DFT results

r2SCAN+rVV10 run on Cu (111), bare, hexanethiol adsorbed, surface cell area 0.88 nm² (remark: crowded by its periodic images) finished: shortest distance from the molecule's S to the surface's Cu = 2.31 Å, net Bader charge of the adsorbed molecule = 0.02 e
DD-r2SCAN run on α-quartz SiO2 in P3221, Hg on Si's site, net spin 0 μB at charge 0 and 1 μB at charge -1, in a metastable form at charge 0 (remark: a lower electronic state was found; such values missed their lab check) finished: vertical emission energy if radiative (electron capture at charge 0) = 5.12 eV, vertical photoionization energy (electron release from charge -1) = 9.34 eV, vertical emission energy if radiative (hole capture at charge -1) = 1.24 eV, vertical photoionization energy (hole release from charge 0) = 5.46 eV
r2SCAN+rVV10 run on a free-standing (-111) film of 5 cation layers cut from monoclinic (P21/c) ZrO2, at -1.5% biaxial strain, bare (remark: not checked against measurements) finished: spacing between cation layers 1 and 2 (counted from the surface, mean of both faces) = 3.200 Å, spacing between cation layers 2 and 3 (counted from the surface, mean of both faces) = 3.191 Å
HSE06 on r2SCAN geometries run on amorphous InGaZnO4 (cooled at 270 K/ps), Zn atom (bonded to 4 O; 1.78 Å from the defect) at an O vacancy holding one H (charge +1; as H on metal; the missing O was bonded to 1 In and 2 Zn; nearest metals Zn at 1.8 Å, In at 2.2 Å, Zn at 2.3 Å, In at 2.8 Å and Ga at 3.1 Å) (remark: such values missed their lab check; a learned potential made the glass; includes a lasting rearrangement of the glass) finished: quadrupole coupling C_Q of ⁶⁷Zn = -20.7 MHz
r2SCAN+rVV10 run on OH adsorbed on β-Si3N4(0001) with 6.0 OH and 6.0 NH per nm², non-dissociative adsorption, θ = 0.67 nm⁻² (remark: not checked against measurements; a self-trapped state could be lower; the gap nearly closes, so it's sensitive to the cell and method; the surface is metastable, as it has a lower form; at best metastable, as a reacted form is lower in r2SCAN+rVV10) finished: adsorption energy (negative if bound) = -1.04 eV
r2SCAN+rVV10 on rescaled PBEsol geometries run on Ir in Fm-3m, (465) facet, non-reconstructed, misoriented from the (111) plane (remark: not checked against measurements) finished: surface energy = 3.2 J/m²
RPBE on r2SCAN+rVV10 geometries run on a shorted capacitor of monoclinic (P21/c) ZrO2 (001) between W(110) electrodes, 8 cation planes thick, clamped to the polar phase's lattice, twofold axis a along the polar phase's long axis, bcc W strained to fit the film, abrupt single-domain model (remark: not checked against measurements) finished: energy relative to the same capacitor with a polar film = -48 meV per formula unit, part of the energy relative to the polar capacitor that comes from the two interfaces and the field = 0.22 J/m²
r2SCAN-D4//ωB97X-D3(BJ) run on electron-impact fragmentation of SbOF gas into the cation SbO⁺ and the atomic anion F⁻ (remark: not checked against measurements) finished: thermochemical threshold energy at 0 K = 9.62 eV
harmonic transition-state theory on r2SCAN+rVV10//rev-vdW-DF2 run on reaction Ru(dmbd)(CO)3* → Ru(CH3C(CH)C(CH2)CH3)(CO)3* + H* on Ru(0001) precovered with 3.8 NH per nm², 1.59 nm² cell, dmbd: 2,3-dimethylbutadiene (remark: the same calculation in rev-vdW-DF2 missed its lab check on clean surfaces' barriers; DFT didn't follow the whole path; may be too fast, as any rise to the separated fragments isn't counted) finished: log10 of the forward rate constant in s⁻¹ (200 °C) = 9.6, log10 of the forward rate constant in s⁻¹ (300 °C) = 10.4, log10 of the forward rate constant in s⁻¹ (400 °C) = 10.9, log10 of the reaction probability per collision from the gas (300 °C, if the layer doesn't block it) = 0.0
rev-vdW-DF2 run on CHNH adsorbed on the NiSi (010) facet terminated by nickel and silicon (b axis shortest, c axis longest) finished: net Bader charge on the adsorbate = -1.31 e, work function change on adsorption (one adsorbate per 1.16 nm²) = -0.47 eV, highest harmonic wavenumber of the adsorbate = 3410 cm-1
scalar-relativistic MP2 run on single gas-phase pair of neutral Lu and Au atoms, lowest state found, referenced to the free atoms (remark: not checked against measurements) finished: interaction energy (0.45 Å apart) = 7441.9 eV, interaction energy (0.9 Å apart) = 480.3 eV, interaction energy (1 Å apart) = 288.6 eV, interaction energy (1.1 Å apart) = 177.2 eV, interaction energy (1.2 Å apart) = 110.4 eV, interaction energy (1.3 Å apart) = 69.41 eV
r2SCAN-D4//ωB97X-D3(BJ) run on gas-phase dissociative electron attachment e⁻ + Mg(NH2)(OiPr) → Mg(OiPr)⁻ + NH2 (remark: not checked against measurements) finished: thermochemical threshold energy at 0 K = 2.16 eV
RPBE run on fluorite-type CoSi2 in Fm-3m, B migration by the vacancy mechanism, path: the lowest for long-range travel, on Si's site, paired with a vacancy of Si (remark: not checked against measurements) finished: migration barrier = 1.21 eV
r2SCAN+rVV10 run on clean Si(001)-(2×1) surface with As as the topmost atomic layer, neutral Ge atom on Si's site, 2.36 nm² supercell finished: mean length of the Ge atom's bonds to the host (in the second atomic layer) = 2.45 Å, mean length of the Ge atom's bonds to the host (in the third atomic layer (between the dimer rows)) = 2.42 Å, mean length of the Ge atom's bonds to the host (in the third atomic layer (under a dimer row)) = 2.35 Å, mean length of the Ge atom's bonds to the host (in the fourth atomic layer (between the dimer rows)) = 2.42 Å, mean length of the Ge atom's bonds to the host (in the fourth atomic layer (under a dimer row)) = 2.37 Å, mean length of the Ge atom's bonds to the host (in the sixth atomic layer) = 2.39 Å
HSE06 on r2SCAN geometries (VASP) run on SiC in P63mc, N_Si at the (4,1) SF on (0001), 4H, Zhdanov sequence towards the Si face, q = +1 (remark: not checked against measurements; uncertain by about 0.005 eV from the potential step across the fault) finished: segregation energy (on the site nearest the fault plane, negative if bound, from the bulk's cubic site, from the side of the polar fault on which the guest's energy is lower) = 0.130 eV, segregation energy (on the lowest site near the fault, negative if bound, from the bulk's cubic site, from the side of the polar fault on which the guest's energy is lower) = -0.019 eV
ωB97M-V//ωB97X-D3(BJ) run on dissociative attachment process e + RuOCl4 → Cl⁻ + RuOCl3 in the gas phase (remark: not checked against measurements) finished: thermochemical threshold energy at 0 K = -2.20 eV
rev-vdW-DF2 on r2SCAN+rVV10 geometries run on FSG dielectric (SiOF) with [F] = 7 at.% (Si36F8O68), one HF molecule, guest in the most stable position of one cell, its centre 2.51 Å from the nearest atom of the empty glass, nearest guest–host pair H–F at 1.76 Å (remark: not checked against measurements; the glass is a bond-switching model) finished: solution energy (from the free gas, negative if bound) = -0.32 eV
r2SCAN ΔSCF on r2SCAN+rVV10 geometries run on amorphous Al2O3 with 7.2 OH groups/nm², surface Al atom (bonded to 5 O, and to F of the adsorbate; 2.0 Å below the adsorbate-free surface's top heavy atom) beside intact adsorbed SiMe3F, at a coverage of 0.90/nm² (remark: its lab check passed, but had no case like this; one small patch, and a learned potential made the glass; the surface is metastable, as it has a lower form) finished: core-level Al 2p3/2 binding-energy shift (relative to the substrate's own line) = 0.92 eV, initial-state part of the Al 2p3/2 shift (relative to the substrate's own line) = 0.73 eV, final-state (screening) part of the Al 2p3/2 shift (relative to the substrate's own line) = 0.19 eV
r2SCAN+rVV10 run on Gd+Ta co-substituted HfO2 with the tetragonal P42/nmc structure (cation-site fractions: 12.5% Gd, 12.5% Ta), 0 GPa, Hf24Gd4Ta4O64 quasirandom supercell, single configuration finished: effective coordination number of O = 3.2, mean bond length of O = 2.131 Å
r2SCAN meta-GGA run on Mo at the coincidence interface of Ru(0001) with β-Si3N4(0001), area per solute 1.58 nm², supercell with 25:3 surface cells, rotation angle 30°, in-plane strains in Si3N4 of 2.6% and 2.6% (remark: not checked against measurements; an idealized interface, with no sites tried inside the Si3N4; may not be fully relaxed) finished: free-surface segregation energy from a substitutional site in bulk Ru (negative if bound) (solute on the Ru fracture surface) = -0.44 eV
HSE06 hybrid DFT run on Si-I, Cr(Si) defect, charge -1, spin 3/2, about C3v symmetry, nucleus: Si with 4 Si at 2.34 to 2.36 Å, 5.86 Å from the atom with the most spin, mean of 3 alike finished: net spin on the atom (in its Voronoi cell) = 0.005 electrons, net s spin on the atom (in its PAW sphere) = 0.001 electrons, net p spin on the atom (in its PAW sphere) = 0.002 electrons
r2SCAN+rVV10 run on parallel bilayer of InSe with its upper layer shifted 1/6 of the cell's long diagonal from AbbA AbbA stacking, at +1% biaxial strain, sites lettered from the bottom, anions in capitals, AbbA BccB is at 1/3 (remark: not checked against measurements) finished: energy relative to AbbA BccB stacking = 58.73 meV per unit cell, interlayer spacing between the facing atomic planes = 3.561 Å, electrostatic potential step (vacuum above minus below) = 1.4 mV
TASK on r2SCAN geometries run on GaN:Ge (P6_3mc, N_Ge = 9.2×10²⁰ cm⁻³, substitutional on 2.08% of the N sublattice), periodic charge-neutral doping, pristine r2SCAN lattice constants, SOC not included (remark: not checked against measurements; the valence band edge is ill-defined) finished: shift on doping of the lowest level into which the valence band edge splits (majority spin) = -0.145 eV, spectral weight of the lowest level into which the valence band edge splits (majority spin) = 72 %, shift on doping of the second-lowest level into which the valence band edge splits (majority spin) = 0.790 eV, spectral weight of the second-lowest level into which the valence band edge splits (majority spin) = 22 %
r2SCAN meta-GGA run on Mo in Im-3m, (111) biaxial tension, equal in-plane strains, zero out-of-plane normal stress finished: distance between the Mo-Mo neighbours that the load stretches most (at 0% biaxial strain) = 2.729 Å, distance between the Mo-Mo neighbours that the load stretches most (at 0.8% biaxial strain) = 2.746 Å, distance between the Mo-Mo neighbours that the load stretches most (at 2% biaxial strain) = 2.772 Å, distance between the Mo-Mo neighbours that the load stretches most (at 4% biaxial strain) = 2.817 Å
r2SCAN+rVV10 run on Sr-doped tetragonal (P42/nmc) Hf0.5Zr0.5O2 with Sr on 6.25% of cation sites and compensating vacancies on 3.12% of O sites, 0% biaxial strain relative to the polar phase's (001) plane, lowest-energy orientation for this phase, one Hf15Zr15Sr2O62 SQS cell (remark: the tetragonal cell is distorted, and is tetragonal only on average) finished: effective coordination number of O = 3.3, mean bond length of O = 2.145 Å
r2SCAN+rVV10 run on zincblende Ga0.75Sc0.25N with 16.7% Lu cation substitution, 0 GPa, Ga28Sc12Lu8N48 quasirandom supercell, single configuration (remark: not checked against measurements) finished: lattice constant a = 4.683 Å
r2SCAN with spin–orbit coupling + Boltzmann transport with a constant mean free path run on LiRuGa2 in Fm-3m, geometry optimized at the r²SCAN level (remark: not checked against measurements) finished: transverse orbital magnetoresistance Δρ/ρ (averaged over three axes, with field times mean free path at 100 T nm) = 0.34 %, transverse orbital magnetoresistance Δρ/ρ (averaged over three axes, with field times mean free path at 1000 T nm) = 15 %, longitudinal orbital magnetoresistance Δρ/ρ (averaged over three axes, with field times mean free path at 100 T nm) = 0.17 %, longitudinal orbital magnetoresistance Δρ/ρ (averaged over three axes, with field times mean free path at 1000 T nm) = 7.2 %
r2SCAN meta-GGA run on monoclinic HfO2 in P21/c, Sc on Hf's site next to Si on Hf's site, charge -1, C1 symmetry, local vibrational mode: the 2nd highest of 2, mainly a stretch of O-Si (remark: may lie within the host's longitudinal optical band) finished: share of the mode's kinetic energy (on an O 1.67 Å from the defect's Si) = 0.54, share of the mode's kinetic energy (on the defect's Si) = 0.22, share of the mode's kinetic energy (on an O 1.70 Å from the defect's Si) = 0.09
r2SCAN with semicore states run on a-InGaZnO (In:Ga:Zn = 4:2:3), O atom (bonded to 4 Zn at 1.91 to 2.15 Å), pristine, quenched model 5 (remark: such values missed their lab check; a learned potential made the glass; the sign means little, as η is near 1) finished: quadrupole coupling C_Q of ¹⁷O = 2.42 MHz
ωB97X-D3(BJ) run on gaseous Co(SiH3)⁺, quartet, cation of: (silyl)cobalt finished: Co-Si distance = 2.461 Å
RPBE ΔSCF on r2SCAN+rVV10 geometries run on structurally distorted (100)-oriented cubic TaN with a bare surface, Si atom (in H2ISi; bonded to 2 H and I, and to Ta of the surface) of reacted SiH2I2 (split into H2ISi (on Ta) and I (on Ta)), at a coverage of 0.65/nm² (remark: its lab check passed, but had no case like this; the thin slab distorts; the surface is metastable, as it has a lower form; the slab is probably too thin, so it may be 0.4 eV off; other products may be lower) finished: core-level Si 2p3/2 binding energy (from the Fermi level, calibrated to one measured line) = 100.13 eV
r2SCAN+rVV10 run on H/Si0.5Ge0.5(100)-(2×1) at a coverage of one H on each dimer atom, etch step (*Si)2Si(OH)2 + H2O(g) → (*Si)Si(OH)3 + *SiH (H2O breaking the Si-Si back bond; once the site has reacted with 1 H2O), reacting Si initially bonded to two O (1.64, 1.65 Å) and two Si (2.36, 2.36 Å), breaking the 2.36 Å bond, cell area 1.22 nm² (remark: its k-points omit Γ, so the gap may be too wide; one random arrangement of the alloy) finished: highest occupied level of the slab (before the step, relative to vacuum) = -4.97 eV, lowest unoccupied level of the slab (before the step, relative to vacuum) = -3.26 eV